LaPtGaN [P4/nmm]; BEEF-vdW; volume per atom 18.2 Å³ per atom
orthorhombic Mo-Rh-Cu compound MoRh₂Cu [Pmmm, no. 47]; r²SCAN+SOC; formation energy -0.12 eV per atom
monoclinic strontium zirconium oxide SrZrO₃ [C2/m, no. 12]; PET-OMat-S (machine-learned potential); direction-averaged lattice contribution to the thermal conductivity at 300 K 4.935 W/m-K; directionally averaged lattice thermal conductivity at 300 K without isotope scattering 4.952 W/m-K; vs experiment: SrZrO3 (Pnma): thermal conductivity = 0.0226 W/(cm K) (ceramic, 298.2 K, 88% dense)
trigonal cesium strontium aluminum iodide CsSrAlI₆ [P312, no. 149]; M05; computed Eg (direct) 4.321 eV
orthorhombic Mg-Sc-Ti compound MgSc₂Ti [Cmmm, no. 65]; r2SCAN; electronic DOS in a window of about ±0.4 eV centered on the Fermi energy 1.021 states/eV per atom; highest Gamma-point phonon wavenumber of the calculated cell 262.8 cm⁻¹
tetragonal Ag-Mg-Sn compound AgMgSn [I4mm, no. 107]; r2SCAN (remark: doubtful); electronic DOS in a window of about ±0.2 eV centered on the Fermi energy 0.320 states/eV per atom; mean Fermi velocity ⟨vF⟩ 11.28 10⁵ m/s
rhombohedral cesium iridium sulfide CsIrS₂ [R3̄m, no. 166]; PBEsol; computed band gap Eg 1.12 eV
Na2PtS2 [Immm]; OFR2; directionally averaged hole effective mass (harmonic mean) 1.154 m_0